Simulation summary

optB86b-vdW run on van der Waals stack of 5 WS2 sheets in the order AbA, CaC, AcA, CaC, AbA, atomic planes listed from the bottom, A/B/C for anions and a/b/c for cations (remark: not checked against measurements; this method probably binds layers somewhat too strongly) finished: per-interface interlayer cohesive energy = 25.25 meV Å⁻²
LDA run on 3-layer stack of α-In2Se3-type In2S3 (fourfold side down) in AbBcA BaAcB AbBcA stacking, atomic planes listed from the bottom, A/B/C for anions and a/b/c for cations (remark: not checked against measurements; rough, as the gap is nearly or fully closed; the LDA lacks long-range dispersion) finished: per-interface interlayer cohesive energy = 11.31 meV Å⁻²